KLiMgCl4 [I-4, tetragonal]; DD-r2SCANH; calculated band gap: 8.9 eV
PbMgSc2O5 [Cmcm, orthorhombic]; r²SCAN; formation energy: -3.0 eV/atom
TiCoSi [Pnma]; PBE; volume: 13 Å³/atom
BaMg4Ge2 [P42/mnm, tetragonal]; r²SCAN; magnetic moment: 0.0 μB/atom
LiMnCrO4 [Imma]; r2SCAN+U; density: 4.30 g/cm³; energy above competing phases: -44 meV/atom
strontium diiodide (SrI2) [Pnma, orthorhombic]; r2SCAN+rVV10; density: 4.95 g/cm³; energy above competing phases: 20 meV/atom; cohesive energy: 3.54 eV/atom [experiment: SrI2 (Pbca): density 4.5 g/cm³, cohesive energy 3.23 eV per atom (heats of formation)]
silver aluminum ditelluride (AgAlTe2) [P41212, tetragonal]; r²SCAN; calculated band gap: 1.7 eV [experiment: AgAlTe2 (chalcopyrite, I-42d): band gap 2.27 eV (300 K)]
Ag6Mo10O33 [P-1, triclinic]; r2SCAN+rVV10; shear modulus: 22 GPa; Young's modulus: 60 GPa
Li2MnN2 [I-4]; r2SCAN+rVV10; magnetic moment: 0.0 μB/atom
pyrochlore Y2V2O7; r²SCAN; formation energy: -3.2 eV/atom
PtTe2 [Pbca]; r2SCAN+rVV10; magnetic moment: 0.0 μB/atom
manganous chloride (MnCl2) [I-42d, tetragonal]; r2SCAN+U; largest atomic moment: 4.33 μB; magnetisation: 0.00 T; lead of parallel spins over the best other order: -45 meV per magnetic atom